Computed values

Task: estimate the r2SCAN result for orthorhombic intermetallic MgPd2 in Pnma, #62.
Answer: phonon energy at 50% accumulation of the 77 K electrical resistivity 12 meV

Q: What does r2SCAN give for rhombohedral intermetallic PrAu3Al7 in R-3c, #167?
A: The phonon energy at 50% accumulation of the 77 K electrical resistivity is 13 meV.